Computed values

Crystal	Case	Theory	Remark	Result
clean copper (111) surface	reaction [C6H6N]* + Si2Cl6 → Cl* + [C6H6N]Si(SiCl3)Cl2 at a full inhibitor layer of aniline (bound by aniline → C6H6N* + ½ H2; 5.4 per nm²), less one molecule per cell,, 1.48 nm² supercell, gas pressure 10 Pa	transition-state theory on optB88-vdW//r2SCAN+rVV10	not checked against measurements; a higher saddle may lie on the way; a lower path may exist; from a constrained structure, not a true saddle; the separated products may be too high; the top may be a constrained point on the way into the layer; with estimated vibrations	common logarithm of the net per-site reaction rate in s⁻¹ at 250 °C, competition from other reactions ignored -21.2; common logarithm of the net per-site reaction rate in s⁻¹ at 400 °C, competition from other reactions ignored -16.5; common logarithm of the net per-site reaction rate in s⁻¹ at 550 °C, competition from other reactions ignored -13.5
bare Ru(0001)	reaction Ru(acac)3 → Ru(acac)2* + acac* (Ru(acac)3 = tris(acetylacetonato)ruthenium) at a full inhibitor layer of aniline (bound by aniline → C6H6N* + ½ H2; 1.9 per nm²), less one molecule per cell,, 1.57 nm² cell, gas at 10 Pa	transition-state theory on r2SCAN+rVV10	not checked against measurements; the product can fall back, so it assumes a further step that takes 1 s; with estimated vibrations	common logarithm of the net per-site reaction rate in s⁻¹ at 150 °C, competition from other reactions ignored -7.9; common logarithm of the net per-site reaction rate in s⁻¹ at 250 °C, competition from other reactions ignored -6.0; common logarithm of the net per-site reaction rate in s⁻¹ at 350 °C, competition from other reactions ignored -4.8
bare TiN(100) surface	reaction C2H5* + H2 → C2H6 + H* at a full inhibitor layer of iodoethane (bound by EtI → C2H5* + I*; 1.7 per nm²), 1.78 nm² supercell, gas pressure 10 Pa	transition-state theory on r2SCAN+rVV10	this method missed its lab check on layers' densities and losses; the loss may only thin the layer	common logarithm of the net per-site reaction rate in s⁻¹ at 150 °C, competition from other reactions ignored -3.2; common logarithm of the net per-site reaction rate in s⁻¹ at 250 °C, competition from other reactions ignored -2.2; common logarithm of the net per-site reaction rate in s⁻¹ at 350 °C, competition from other reactions ignored -1.5; common logarithm of the net per-site reaction rate in s⁻¹ at 450 °C, competition from other reactions ignored -1.0
amorphous HfO2 with 6.7 F per nm²	reaction Ru(tmm)(CO)3 → Ru(tmm)(CO)2* + CO (Ru(tmm)(CO)3 = tricarbonyl(trimethylenemethane)ruthenium) at a full inhibitor layer of butanethiol (bound by BuSH + F* → C4H9S* + HF; 4.2 per nm²), less one molecule per cell,, 1.19 nm² cell, gas at 10 Pa	transition-state theory on r2SCAN+rVV10	not checked against measurements; one patch of a glass that a learned potential made; the slab has a lower form; with estimated vibrations	common logarithm of the net per-site reaction rate in s⁻¹ at 150 °C, competition from other reactions ignored -15.4; common logarithm of the net per-site reaction rate in s⁻¹ at 250 °C, competition from other reactions ignored -12.6; common logarithm of the net per-site reaction rate in s⁻¹ at 350 °C, competition from other reactions ignored -10.7
amorphous SiO₂ surface bearing 4.1 OH groups per nm²	reaction C4H7O2* + H2O → nPrCOOH + OH* at a full inhibitor layer of butanoic acid (bound by nPrCOOH + OH* → C4H7O2* + H2O; 3.4 per nm²), 1.45 nm² supercell, gas pressure 10 Pa	transition-state theory on HSE06-D3(BJ)//r2SCAN+rVV10	r2SCAN+rVV10 missed its lab check on layers' densities and losses; a higher saddle may lie on the way; one patch of a glass that a learned potential made; the loss may only thin the layer; the slab has a lower form	common logarithm of the net per-site reaction rate in s⁻¹ at 150 °C, competition from other reactions ignored -6.5; common logarithm of the net per-site reaction rate in s⁻¹ at 250 °C, competition from other reactions ignored -5.2; common logarithm of the net per-site reaction rate in s⁻¹ at 350 °C, competition from other reactions ignored -4.3; common logarithm of the net per-site reaction rate in s⁻¹ at 450 °C, competition from other reactions ignored -3.6
clean tungsten (110) surface	reaction Mo(cht)(CO)3 → Mo(cht)(CO)3* (between the inhibitors; Mo(cht)(CO)3 = tricarbonyl(cycloheptatriene)molybdenum) at a full inhibitor layer of 3-hexyne (bound by hexyne → C6H9* + ½ H2; 3.4 per nm²), less one molecule per cell,, 1.48 nm² supercell, gas pressure 10 Pa	transition-state theory on rev-vdW-DF2//r2SCAN+rVV10	not checked against measurements; from a constrained structure, not a true saddle; the top may be a constrained point on the way into the layer; with estimated vibrations	common logarithm of the net per-site reaction rate in s⁻¹ at 150 °C, competition from other reactions ignored -1.5; common logarithm of the net per-site reaction rate in s⁻¹ at 250 °C, competition from other reactions ignored -2.0; common logarithm of the net per-site reaction rate in s⁻¹ at 350 °C, competition from other reactions ignored -2.3